Computed values

Task: estimate the DFT-PBEsol result for ordered BaPdSe0.5S1.5 (#46).
Answer: E_form -1.26 eV/atom

Task: estimate the DFT-PBEsol result for PdAuAg2 (#164).
Answer: E_form 0.32 eV/atom

Q: What does rev-vdW-DF2 give for Pd2AsTe3 (#164)?
A: The E_form is -0.26 eV/atom.

Task: estimate the DFT-r2SCAN result for ScRhIn5 (#123).
Answer: E_form -0.46 eV/atom

Task: estimate the RPA@r2SCAN result for ordered In0.6Ga0.4N (#12).
Answer: E_form 0.07 eV/atom

Task: estimate the DFT-r2SCAN result for Sr2IrPtGa4 (#38).
Answer: E_form -0.73 eV/atom

Q: What does r2SCAN+rVV10 give for cubic RbCdF3 (#221)?
A: The E_form is -2.74 eV/atom.

Q: What does LAK give for SrPtSn3 (#107)?
A: The E_form is -0.53 eV/atom.

Q: What does DFT-HSE06 give for BaAl2SnO6 (P4/mmm) (remark: doubtful: it includes the strain energy of another functional's geometry)?
A: The E_form is -2.28 eV/atom.

Task: estimate the DFT-r2SCAN result for NiRhF6 (#147).
Answer: E_form -1.89 eV/atom

Task: estimate the DFT-HSE06 result for ordered In3P0.5Sb1.5Bi (#8).
Answer: E_form -0.15 eV/atom

Task: estimate the SevenNet-l3i5 (machine-learned potential) result for LiAgHgSiS4 (#7).
Answer: E_form -0.60 eV/atom

Task: estimate the DFT-PBEsol result for Mg2BiSbO6 (#148).
Answer: E_form -1.95 eV/atom

Q: What does DFT-PBEsol give for SmSF (R-3m)?
A: The E_form is -2.65 eV/atom.

Q: What does DFT-PBEsol give for Ta3W3Mo2 (#35)?
A: The E_form is -0.06 eV/atom.

Q: What does DFT-r2SCAN give for Nb3Ga2 (#127)?
A: The E_form is -0.45 eV/atom.